Computed values

With r2SCAN meta-GGA, we obtain for monoclinic Nb<sub>2</sub>TaW<sub>8</sub> in C2/m, #12 a unit-cell edge length a of 16.34 Å, a b-axis lattice constant of 3.191 Å, a unit-cell parameter c of 7.158 Å, a density of 16.95 g/cm3, a mean nearest-neighbour distance of 2.750 Å and an interaxial angle β in the conventional cell of 105.2 deg.
With r2SCAN meta-GGA, we obtain for a Mn substitutional on Cu (Mn<sub>Cu</sub>) (next to 4 Co and 8 Cu) in tetragonal AgCo<sub>3</sub>Cu<sub>3</sub> in I4mm, #107 (1 in 15) a unit-cell edge length a of 2.607 Å, a unit-cell parameter c of 25.03 Å, a mean distance between the dopant and its 12 nearest neighbours of 2.581 Å and a change in cell volume per atom of 0.506 %.